Simulation summary

compound; system; method; remark; result
unsupported 6-cation-layer (001) slab cleaved from ferroelectric o-ZrO₂ (Pca21); polar c axis, 1×2 supercell, 2 OH⁻ adsorbed on the positive surface and as many H⁺ on the negative, 2 In substituting for Zr and 1 O vacancy, all per 53 Å² cell, dopants in the central layers; r²SCAN+rVV10; "not checked against measurements; includes a rearrangement of a face"; solution energy (taking up bixbyite In2O3 and giving off monoclinic ZrO2) 0.260 eV per In
free-standing TiO₂(110) thin film (rutile, P42/mnm, 6 cation layers); p(2×1), clean surfaces, 2 substitutional In at Ti sites with 1 O vacancy per 38 Å² cell, dopants in the middle of the film; one-shot HSE06 on r²SCAN+rVV10 orbitals and geometries; not checked against measurements; solution energy (taking up bixbyite In2O3 and giving off rutile TiO2) 1.217 eV per In